Calculated properties

Within TASK on r²SCAN+rVV10 geometries, a shorted capacitor of polar (Pca21) ZrO2 (001) between Ti-ended TiN(111) electrodes (8 cation planes thick, rock-salt TiN strained to fit the film, abrupt single-domain model, polarization counted from cubic fluorite, with 1 O added for each outermost cation at its top interface) (remark: not checked against measurements) is found to have a polarisation-induced change in mean electron barrier Δφ<sub>n</sub> (both interfaces, up state minus down state) of 0.17 eV.
Within LDA on r²SCAN+rVV10 geometries, a shorted capacitor of wurtzite Al0.67Sc0.33N (0001) between Pt(111) electrodes (8 cation planes thick, ordered alloy with zigzag chains of the rarer cation, fcc Pt strained to fit the film, abrupt single-domain model, with W in place of the metal of the electrode's first plane at its top interface) (remark: not checked against measurements; an electrode reconstructed) is found to have a polarisation-induced change in mean electron barrier Δφ<sub>n</sub> (both interfaces, up state minus down state) of 0.15 eV and an energy difference between polarization states (up minus down) of 2.24 J/m2.
a shorted capacitor of tetragonal (P4mm) PbZr0.5Ti0.5O3 (001) between Co-ended CoAl(001) electrodes (16 cation planes thick, ending in (Zr,Ti)O2 below and PbO above, ordered alloy, CsCl-type CoAl strained to fit the film, abrupt single-domain model) was studied in LDA on r²SCAN+rVV10 geometries (remark: not checked against measurements; sensitive to spin; a band edge may be pinned at the Fermi level; a band edge is near the Fermi level in r2SCAN+rVV10, so carriers may spill into the film), where its polarisation-induced change in mean electron barrier Δφ<sub>n</sub> (both interfaces, up state minus down state) equals 0.05 eV.
an MFM capacitor at V = 0 (film: Pca21 Hf<sub>0.5</sub>Zr<sub>0.5</sub>O<sub>2</sub> (001), both electrodes: TaN (111) with Ta termination) (8 cation planes thick, ordered alloy, rock-salt TaN strained to fit the film, abrupt single-domain model, polarization counted from cubic fluorite, with 1/2 F added for each outermost cation at its top interface) was studied in PBEsol on r²SCAN+rVV10 geometries (remark: not checked against measurements; an electrode reconstructed), where its polarisation-induced change in mean electron barrier Δφ<sub>n</sub> (both interfaces, up state minus down state) equals -0.56 eV and its energy difference between polarization states (up minus down) equals -0.07 J/m2.
a wurtzite Al<sub>0.67</sub>Sc<sub>0.33</sub>N(0001) film sandwiched between two Mo(110) electrodes under short-circuit boundary conditions (8 cation planes thick, ordered alloy with zigzag chains of the rarer cation, bcc Mo strained to fit the film, single domain, with Mg in place of all the outermost cations at its top interface) was studied in r²SCAN+rVV10 (remark: not checked against measurements; an interface reacted), where its polarisation-induced change in mean electron barrier Δφ<sub>n</sub> (both interfaces, up state minus down state) equals -0.59 eV, its energy difference between polarization states (up minus down) equals 0.98 J/m2 and its top-electrode voltage that equalises the energies of the two polarisation states (to first order) equals -0.47 V.
Within r²SCAN+rVV10, the short-circuited Mo(110)/Pca2_1-Hf<sub>0.5</sub>Zr<sub>0.5</sub>O<sub>2</sub>(001)/Mo(110) heterostructure (8 cation planes thick, ordered alloy, bcc Mo strained to fit the film, abrupt single-domain model, polarization relative to cubic fluorite, Nb replacing the metal in the top electrode's first plane) (remark: not checked against measurements) is found to have a polarisation-induced change in mean electron barrier Δφ<sub>n</sub> (both interfaces, up state minus down state) of 0.03 eV, an energy difference between polarization states (up minus down) of 0.43 J/m2 and a top-electrode voltage that equalises the energies of the two polarisation states (to first order) of -0.38 V.
Within r²SCAN+rVV10, a shorted capacitor of wurtzite AlN (0001) between Pt(111) electrodes (8 cation planes thick, fcc Pt strained to fit the film, abrupt single-domain model, with 1 N added for each outermost cation at its top interface) (remark: not checked against measurements; an electrode reconstructed) is found to have a polarisation-induced change in mean electron barrier Δφ<sub>n</sub> (both interfaces, up state minus down state) of -0.92 eV, an energy difference between polarization states (up minus down) of -0.84 J/m2 and a top-electrode voltage that equalises the energies of the two polarisation states (to first order) of 0.32 V.
the short-circuited W(110)/Pca2_1-HfO<sub>2</sub>(001)/W(110) heterostructure (8 cation planes thick, bcc W strained to fit the film, abrupt single-domain model, polarization counted from cubic fluorite, with 1 O removed for each outermost cation at its top interface) was studied in TASK on r²SCAN+rVV10 geometries (remark: not checked against measurements), where its polarisation-induced change in mean electron barrier Δφ<sub>n</sub> (both interfaces, up state minus down state) equals -1.02 eV.
a metal-ferroelectric-metal stack of (111)-oriented Pca2_1 Hf<sub>0.5</sub>Zr<sub>0.5</sub>O<sub>2</sub> and Rh(111) electrodes at zero bias (6 cation planes thick, ordered alloy, fcc Rh strained to fit the film, abrupt single-domain model, polarization counted from cubic fluorite, with 1/2 N added for each outermost cation at its top interface) was studied in r²SCAN+rVV10 (remark: not checked against measurements), where its polarisation-induced change in mean electron barrier Δφ<sub>n</sub> (both interfaces, up state minus down state) equals -0.19 eV, its energy difference between polarization states (up minus down) equals -0.27 J/m2 and its top-electrode voltage that equalises the energies of the two polarisation states (to first order) equals 0.44 V.
Within PBEsol on r²SCAN+rVV10 geometries, a slab of Pca2_1 Hf<sub>0.5</sub>Zr<sub>0.5</sub>O<sub>2</sub>(001) in contact on both sides with the Si face of short-circuited CoSi<sub>2</sub>(001) electrodes (8 cation planes thick, ordered alloy, fluorite-type CoSi2 strained to fit the film, abrupt single-domain model, polarization counted from cubic fluorite, with 1/2 F added for each outermost cation at its top interface) (remark: not checked against measurements; the electrode is strained by up to 5.1%; an electrode reconstructed) is found to have a polarisation-induced change in mean electron barrier Δφ<sub>n</sub> (both interfaces, up state minus down state) of -0.03 eV and an energy difference between polarization states (up minus down) of 0.48 J/m2.
a shorted capacitor of polar (Pca21) Hf0.5Zr0.5O2 (111) between Ir(111) electrodes (6 cation planes thick, ordered alloy, fcc Ir strained to fit the film, abrupt single-domain model, polarization counted from cubic fluorite, with 1/2 O removed for each outermost cation at its top interface) was studied in PBEsol on r²SCAN+rVV10 geometries (remark: not checked against measurements), where its polarisation-induced change in mean electron barrier Δφ<sub>n</sub> (both interfaces, up state minus down state) equals -0.09 eV and its energy difference between polarization states (up minus down) equals 0.03 J/m2.
a short-circuited capacitor of tetragonal P4mm PbZr<sub>0.5</sub>Ti<sub>0.5</sub>O<sub>3</sub>(001) with TiC(001) electrodes (16 cation planes thick, ending in (Zr,Ti)O2 below and PbO above, ordered alloy, rock-salt TiC strained to fit the film, abrupt single-domain model) was studied in r²SCAN+rVV10 (remark: not checked against measurements; the electrode is strained by up to 7.7%; carriers spilled into the film in r2SCAN+rVV10, so barriers and fields reflect a pinned band edge, not the interface), where its polarisation-induced change in mean electron barrier Δφ<sub>n</sub> (both interfaces, up state minus down state) equals -0.34 eV and its top-electrode voltage that equalises the energies of the two polarisation states (to first order) equals -0.27 V.
a metal-ferroelectric-metal stack of (111)-oriented Pca2_1 Hf<sub>0.5</sub>Zr<sub>0.5</sub>O<sub>2</sub> and Pt(111) electrodes at zero bias (6 cation planes thick, ordered alloy, fcc Pt strained to fit the film, abrupt single-domain model, polarization counted from cubic fluorite, with 1 O removed for each outermost cation at its top interface) was studied in LDA on r²SCAN+rVV10 geometries (remark: not checked against measurements; an electrode reconstructed), where its polarisation-induced change in mean electron barrier Δφ<sub>n</sub> (both interfaces, up state minus down state) equals -0.28 eV and its energy difference between polarization states (up minus down) equals 0.70 J/m2.
a shorted capacitor of wurtzite AlN (0001) between Ti-ended TiN(111) electrodes (8 cation planes thick, rock-salt TiN strained to fit the film, abrupt single-domain model, with 1/3 N removed for each outermost cation at its top interface) was studied in RPBE on r²SCAN+rVV10 geometries (remark: not checked against measurements; sensitive to spin), where its polarisation-induced change in mean electron barrier Δφ<sub>n</sub> (both interfaces, up state minus down state) equals 0.17 eV.
Within LDA on r²SCAN+rVV10 geometries, an MFM capacitor of tetragonal (P4mm) PbTiO<sub>3</sub> (001) with its Ru-terminated RuAl(001) top and bottom electrodes shorted (16 cation planes, TiO<sub>2</sub>/PbO terminated (bottom/top), CsCl-type RuAl electrodes strained to the film, abrupt monodomain model) (remark: not checked against measurements; the electrode is strained by up to 8.0%; carriers spilled into the film in r2SCAN+rVV10, so barriers and fields reflect a pinned band edge, not the interface) is found to have a polarisation-induced change in mean electron barrier Δφ<sub>n</sub> (both interfaces, up state minus down state) of 0.43 eV.
Within r²SCAN+rVV10, a shorted capacitor of polar (Pca21) Hf0.5Zr0.5O2 (001) between N-ended TiN(111) electrodes (8 cation planes thick, ordered alloy, rock-salt TiN strained to fit the film, abrupt single-domain model, polarization counted from cubic fluorite, with 1/2 O added and 1/2 H added for each outermost cation at its top interface) (remark: not checked against measurements; an electrode reconstructed) is found to have a polarisation-induced change in mean electron barrier Δφ<sub>n</sub> (both interfaces, up state minus down state) of -1.59 eV, an energy difference between polarization states (up minus down) of 0.52 J/m2 and a top-electrode voltage that equalises the energies of the two polarisation states (to first order) of -0.42 V.
Within TASK on r²SCAN+rVV10 geometries, an MFM capacitor at V = 0 (film: Pca21 Hf<sub>0.5</sub>Zr<sub>0.5</sub>O<sub>2</sub> (001), both electrodes: IrO<sub>2</sub> (100) with O termination) (8 cation planes thick, ordered alloy, rutile IrO2 strained to fit the film, abrupt single-domain model, polarization counted from cubic fluorite, with 1 O added for each outermost cation at its top interface) (remark: not checked against measurements; carriers spilled into the film in r2SCAN+rVV10, so barriers and fields reflect a pinned band edge, not the interface) is found to have a polarisation-induced change in mean electron barrier Δφ<sub>n</sub> (both interfaces, up state minus down state) of 1.71 eV.